DFT results

| Formula | System | Functional | Remark | s-channel spin population in the atom's projector augmented-wave sphere [electrons] | Spin-up minus spin-down p occupancy of the atom's PAW sphere [electrons] | d spin density integrated over the atom's PAW sphere [electrons] |
|---|---|---|---|---|---|---|
| reduced-density amorphous InGaZnO₄ (ρ = 5.24 g cm⁻³) | Ga atom (neighbours O at 1.83, 1.83 and 1.84 Å; nearest metal Zn at 2.89 Å; 1.68 Å from the defect) with the most spin in its sphere at an O vacancy with one H 2.5 Å away (charge 0; as H on metal; the missing O was bonded to 1 Ga and 2 Zn; the metals nearest to the vacant site are Ga at 1.7 Å, Zn at 1.8 Å, Zn at 2.2 Å, Ga at 3.5 Å and Zn at 3.6 Å) | HSE06 on r2SCAN geometries | a learned potential made the glass; this form is never the stable one in HSE06 | 0.058 | 0.091 | 0.012 |